Computed values

- cubic RhFeCrGe (space group F-43m): RPA@PBEsol (remark: doubtful: it includes the strain energy of another functional's geometry) formation energy -0.11 eV per atom
- rhombohedral RuBa$_3$S$_6$ (space group R-3c): AM05 (remark: doubtful: it includes the strain energy of another functional's geometry) formation energy -1.25 eV per atom
- tetragonal Ga$_2$NbTi$_2$ (space group P4/mbm): PET-OMat-S (machine-learned potential) formation energy -0.39 eV per atom
- monoclinic ZnPbTe$_2$ (space group C2/m): SevenNet-0 (machine-learned potential) formation energy -0.35 eV per atom
- tetragonal Pd$_4$Pt$_2$ZrHf (space group P4/mmm): rev-vdW-DF2 formation energy -0.95 eV per atom
- triclinic C$_{20}$H$_{16}$Cl$_4$Cu$_4$As$_4$ (space group P-1): r²SCAN+D3(BJ) formation energy -0.02 eV per atom
- InGa2NAsP (space group Pm), Pm order with 67% unlike pairs: PBEsol formation energy -0.21 eV per atom
- LiAl2B6 (space group P6/mmm): AM05 formation energy -0.13 eV per atom
- tetragonal CmSe$_2$ (space group P4/nmm): PBEsol formation energy -1.56 eV per atom
- tetragonal AuPdHf (space group I4mm): r2SCAN formation energy -0.81 eV per atom
- SrNiPdSi (space group P-6m2): WC formation energy -0.61 eV per atom
- monoclinic NiIr$_2$PtGe$_4$ (space group Pm): r²SCAN+rVV10 (remark: doubtful: it includes the strain energy of another functional's geometry) formation energy -0.40 eV per atom